First-principles data

vacant O site near the boundary between non-crystalline HfO2 and non-crystalline InGa3Zn2O8, d_int = 1.4 Å (in a-InGa3Zn2O8, from interface #1) by TASK (remark: one site in one model; one charge is only metastable; includes a wider rearrangement of the stack; a lower structure may be missing; the same calculation in HSE06 missed its lab check) → trap energy E_T − E_V for the +2/+1 transition, with respect to the a-InGa3Zn2O8 valence band 5.33 eV